[r²SCAN] PtMgSc (Pnma): spectral width of the indefinite-permittivity range = 0.00 eV, mean ε2 over 800–2500 nm (interband only, no Drude term) = 44
[r²SCAN] Y3Mg3PdPt2 (P-62m): spectral width of the indefinite-permittivity range = 0.00 eV, mean ε2 over 800–2500 nm (interband only, no Drude term) = 41
[r²SCAN] AgCu4Sr2Ge3 (P-4m2): spectral width of the indefinite-permittivity range = 0.00 eV, mean ε2 over 800–2500 nm (interband only, no Drude term) = 32
[r²SCAN] Pt3PdSb2 (C2/m): spectral width of the indefinite-permittivity range = 0.00 eV, mean ε2 over 800–2500 nm (interband only, no Drude term) = 48
[r²SCAN] AuPt4Sr2Ge3 (P-4m2): spectral width of the indefinite-permittivity range = 0.00 eV, mean ε2 over 800–2500 nm (interband only, no Drude term) = 33
[r²SCAN] ZnAuAgBa (R3m): spectral width of the indefinite-permittivity range = 0.00 eV, mean ε2 over 800–2500 nm (interband only, no Drude term) = 32
[r²SCAN] Zn2Mg3Sr (C2/m): spectral width of the indefinite-permittivity range = 0.00 eV, mean ε2 over 800–2500 nm (interband only, no Drude term) = 41
[r²SCAN] La2Cu2Ga3 (Cmcm): spectral width of the indefinite-permittivity range = 0.00 eV, mean ε2 over 800–2500 nm (interband only, no Drude term) = 34
[r²SCAN] Fe2Mn5Cr (I4/mmm): spectral width of the indefinite-permittivity range = 0.00 eV, mean ε2 over 800–2500 nm (interband only, no Drude term) = 32
[r²SCAN] Ag2Pd2Ca7 (Imm2): spectral width of the indefinite-permittivity range = 0.00 eV, mean ε2 over 800–2500 nm (interband only, no Drude term) = 36
[r²SCAN] RhW4Nb5 (P4/mmm): spectral width of the indefinite-permittivity range = 0.00 eV, mean ε2 over 800–2500 nm (interband only, no Drude term) = 68
[r2SCAN+rVV10] IrPdSe4 (P2/m): spectral width of the indefinite-permittivity range = 0.00 eV, mean ε2 over 800–2500 nm (interband only, no Drude term) = 32
[r²SCAN] Ga6La5Ca (Cmmm): spectral width of the indefinite-permittivity range = 0.00 eV, mean ε2 over 800–2500 nm (interband only, no Drude term) = 32
[r²SCAN] Zn9Pd2Y (I41/amd): spectral width of the indefinite-permittivity range = 0.00 eV, mean ε2 over 800–2500 nm (interband only, no Drude term) = 53
[r²SCAN] Pt4Mo5 (I4/mmm): spectral width of the indefinite-permittivity range = 0.00 eV, mean ε2 over 800–2500 nm (interband only, no Drude term) = 81
[r²SCAN] La2Ag4InAl3 (P-4m2): spectral width of the indefinite-permittivity range = 0.00 eV, mean ε2 over 800–2500 nm (interband only, no Drude term) = 28
[r²SCAN] La6CN2F3 (C2/m): spectral width of the indefinite-permittivity range = 0.00 eV, mean ε2 over 800–2500 nm (interband only, no Drude term) = 23
[r²SCAN] AuLi2 (Pnma): spectral width of the indefinite-permittivity range = 0.00 eV, mean ε2 over 800–2500 nm (interband only, no Drude term) = 33
[r2SCAN+rVV10] Ba4BiOTe (Cmcm): spectral width of the indefinite-permittivity range = 0.00 eV, mean ε2 over 800–2500 nm (interband only, no Drude term) = 4.4
[r²SCAN] Ba2CuGa4Ge3 (P-4m2): spectral width of the indefinite-permittivity range = 0.00 eV, mean ε2 over 800–2500 nm (interband only, no Drude term) = 34
[r²SCAN] In4PtSc (Cmcm): spectral width of the indefinite-permittivity range = 0.00 eV, mean ε2 over 800–2500 nm (interband only, no Drude term) = 45
[r²SCAN] Ni3CaAs2 (C2/m): spectral width of the indefinite-permittivity range = 0.00 eV, mean ε2 over 800–2500 nm (interband only, no Drude term) = 35
[r²SCAN] NiIrIn2 (P4/mmm): spectral width of the indefinite-permittivity range = 0.00 eV, mean ε2 over 800–2500 nm (interband only, no Drude term) = 29
[r²SCAN] MgAg4Al2 (I4/mmm): spectral width of the indefinite-permittivity range = 0.00 eV, mean ε2 over 800–2500 nm (interband only, no Drude term) = 27